Formula; Case; Method; Remark; Result
hydroxylated m-HfO2(-111) slab with 2.3 singly coordinated and 2.3 bridge-bonded OH groups per nm² of surface; "surface Hf atom (bonded to 7 O; 1.5 Å below the adsorbate-free surface's top heavy atom) beside intact adsorbed SF6, areal coverage of 0.76 per square nanometer"; r2SCAN on r2SCAN+rVV10 geometries; -; "Bader charge of Hf (ground state) 2.68 e; Bader charge of Hf (with the core hole, counting its charge) 2.82 e"
amorphous InGaZnO4 of low density (5.24 g/cm³); In atom (bonded to 5 O at 2.05 to 2.33 Å), defect-free, quenched sample 3; r2SCAN with semicore states; "such values missed their lab check, which had only other elements; a learned potential made the glass; the sign means little, as η is near 1"; quadrupole coupling C_Q of ¹¹⁵In 206 MHz
a-Si3N4 with 4.3 NH2/nm² and 4.3 NH/nm²; "MoO2Cl2 adsorbed on a full inhibitor layer of benzoic acid (bound by PhCOOH + NH2* → C7H5O2* + NH3; 4.3 per nm²), less one molecule per cell,, slab cell with a surface area of 1.16 nm²"; r2SCAN+rVV10; "one patch of a glass that a learned potential made; the slab has a lower form"; "shortest distance from the molecule's Mo to an inhibitor's H 2.98 Å; height of the precursor's Mo above the undisturbed layer's top heavy atom -0.5 Å; net Bader charge of the adsorbed molecule -0.04 e"
oxygen vacancy (V_O) in amorphous indium gallium zinc oxide with In:Ga:Zn = 1:1:2; averaged over 4 sites with 2 In and 2 Zn around the O site; HSE; "a learned potential made the glass; probably too shallow; leaves out levels buried in the valence band; some of its traps are shallow in r2SCAN, and may ionise in a larger cell"; filled Kohn-Sham defect level relative to the conduction band minimum (charge 0) -1.30 eV
AlN(0001) with 3/4 ML NH2 and 1/4 ML NH3 on the top-layer Al atoms; reaction Mo(CO)6 → Mo(CO)5* + CO, slab cell with a surface area of 1.00 nm²; HSE06-D3(BJ)//r2SCAN+rVV10; "not checked against measurements; the polar slab has an unscreened field"; "reaction energy (from the separated reactants to the adsorbed products) -0.01 eV; reaction energy (from the separated reactants to the separated products) 0.19 eV; desorption energy of the gaseous product 0.21 eV"
cleavage of the GeCl3–NH2 bond in gas-phase GeCl3(NH2); -; B2GP-PLYP-D3(BJ)//ωB97X-D3(BJ); not checked against measurements; bond dissociation energy at 0 K 3.55 eV
oxygen vacancy near the interface between a HfO2/SiO2 stack and Si0.75Ge0.25(001) strained to the silicon lattice; 0.3 Å into the Si0.75Ge0.25 from interface 1, the upper (001) face of Si0.75Ge0.25 against SiO2, total charge 0, reaction: Si-Si + H2O → Si-OH + H-Si; r2SCAN+rVV10 + transition-state theory with a kT/h prefactor; "one path at one site in one model; not checked against measurements"; "log10 of the zero-point-corrected forward rate per second (at 125 °C) -25.5; log10 of the zero-point-corrected forward rate per second (at 400 °C) -9.6; log10 of the zero-point-corrected reverse rate per second (at 125 °C) -7.2; log10 of the zero-point-corrected reverse rate per second (at 400 °C) 1.3"
periclase (MgO); As_i, q = +3, defect density 1×10²⁰ cm⁻³, RTA at 300 K, without phonon-carrier scattering; PBEsol (partly with r2SCAN force constants) + T-matrix and Boltzmann transport; "the same calculation in r2SCAN missed its lab check on dopants that give free carriers; the defect's scattering is probably a little low"; "phonon frequency (below which 50% of the heat is carried) 5.6 THz; phonon mean free path (below which 50% of the heat is carried) 18 nm"
SiH2OH* → SiH2* + OH* on Ru(0001); -; r2SCAN+rVV10//rev-vdW-DF2; "not checked against measurements; a bond is so stretched that an adsorbate may be little more than its pieces"; reaction energy (each species adsorbed separately) 0.67 eV
wurtzite ZnO alloyed with Sr at 25% of the cation sites; fully relaxed, one Zn36Sr12O48 SQS, lowest unconstrained polarization switching pathway found for 48 f.u.; r2SCAN+rVV10; -; "volume per cation site (at the transition state) 27.27 Å³; c/a ratio (at the transition state) 1.588; theoretical band gap (at the transition state) 1.68 eV"
bare Mo(110); "Si atom (bonded to 2 H and N, and to 2 Mo of the surface; one of 2 alike) of intact adsorbed trisilylamine, coverage 0.89 per nm²"; r2SCAN ΔSCF on r2SCAN+rVV10 geometries; "its lab check passed, but had no case like this; partly dissociated, with a bond stretched by over 18%; at best metastable, as a reacted form is lower"; core-level Si 2p3/2 binding energy (from the Fermi level, calibrated to one measured line) 100.53 eV
gas-phase reaction WF5(NH2) → WF5 + NH2; -; ωB97M(2)//PBE0-D3(BJ); not checked against measurements; bond dissociation enthalpy at 298 K 336.6 kJ/mol
(31-40) 180° domain wall in wurtzite AlP; IDB*, kink density 1 per 3.5 cells, wall displacement via kink migration, ε_xx = ε_yy = +3% with z along the polar axis; r²SCAN; not checked against measurements; "wall energy 180.4 mJ/m²; barrier for the whole wall to move one step 105.4 mJ/m²; change in polarization across the wall 172.9 μC/cm²"
free pair of neutral argon and selenium atoms; lowest-energy state found, zero impact parameter, as a function of c.m. collision energy; scalar-relativistic MP2; not checked against measurements; "distance of closest approach (at 1 eV) 2.439 Å; distance of closest approach (at 3 eV) 1.904 Å; distance of closest approach (at 10 eV) 1.580 Å; distance of closest approach (at 30 eV) 1.318 Å; distance of closest approach (at 100 eV) 1.034 Å; distance of closest approach (at 300 eV) 0.765 Å"
aqueous cleavage of the Si-Si bond of SiH(OH)-SiH2 in the ring SiH(OH)(SiH2)3 (a cluster model of amorphous silicon) by water; neat H₂O, direct path not via an adduct, 3 added explicit H₂O; ωB97M-V/SMD//B3LYP-D4; this method missed its lab check; "electronic energy of the reactant complex relative to the separated reactants -29.2 kJ/mol; electronic energy of the first transition state relative to the separated reactants (Si-O forms, Si-Si breaks and H transfer) 20.7 kJ/mol; electronic energy of the intermediate relative to the separated reactants (with the bond broken and a new group on the center) -24.9 kJ/mol; electronic energy of the second transition state relative to the separated reactants (2 H transfers) -11.6 kJ/mol; electronic energy of the product complex relative to the separated reactants -170.2 kJ/mol"
CoCl2(10-14); reaction Co* + 2 Cl* + H(Me2amd)(g) → Co vacancy + CoCl(Me2amd)(g) + HCl(g) (Me2amd = N,N'-dimethylacetamidinate) at a top Co atom (originally bonded to 5 Cl), 1.49 nm² cell; ωB97M-V//r2SCAN+rVV10; r2SCAN+rVV10 missed its lab check on which materials etch; overall reaction energy per atom removed 3.23 eV